Simulation summary

Ru2TiSi [Fm-3m]
functional: r2SCAN+rVV10
cell length a: 5.947 Å
experimental value: a = 5.96 Å (L2_1, powder, XRD Rietveld refinement)

stibnite Sb2S3 [Pnma]
functional: B3LYP
remark: without LO-TO splitting
highest phonon wavenumber at q = 0 (without LO–TO splitting): 353 1/cm

C54 TiSi2
functional: vdW-DF-cx
elastic stiffness constant C33: 413 GPa
elastic stiffness constant C44: 72.7 GPa
elastic stiffness constant C66: 119 GPa

rock salt AgBr [Fm-3m, no. 225]
functional: BLYP
TO phonon frequency at Γ: 49.5 1/cm
experimental value: zone-centre TO phonon 79 cm⁻¹ (NaCl type)